Simulation summary

compound & symmetry & theory & remark & CBM effective mass [m_e] \\
\hline
ZrTeHBr & No. 160 & rVV10 & - & 0.78 \\
AgCd$_{2}$AlS$_{4}$ & No. 121 & HSE06 & - & 0.21 \\
LaScCS & R3m & HSE06 & - & 0.41 \\
Cs$_{2}$KNaOI$_{2}$ & No. 71 & PBEsol & - & 0.35 \\
Cd$_{2}$HgSeTe$_{2}$ & No. 44 & r2SCAN & - & 0.04 \\
MgCr$_{2}$SnO$_{6}$ & No. 146 & r2SCAN+rVV10 & - & 1.65 \\
NaTlFe$_{2}$O$_{4}$ & No. 5 & PBEsol & doubtful & 6.99 \\
CaPbTi2O6 & Pmm2 & r2SCAN & doubtful & 0.93 \\
AgSc4AlSe8 & P-42m & PBEsol & - & 1.94 \\
MgCaGe$_{2}$P$_{4}$ & No. 82 & optPBE-vdW & - & 0.18 \\
MgYGaO$_{4}$ & No. 74 & PBEsol & - & 0.32 \\
Be$_{3}$MgS$_{3}$Se & No. 156 & r2SCAN+SOC & doubtful & 0.53 \\
Cd$_{3}$PbSe$_{4}$ & No. 160 & r2SCAN & - & 0.24 \\
Na$_{2}$GeTeO$_{6}$ & No. 148 & PBEsol & - & 0.70 \\
MgSiPAs & I212121 & PBEsol & - & 0.34 \\
K$_{3}$NbSe$_{4}$ & No. 217 & LDA & - & 0.85 \\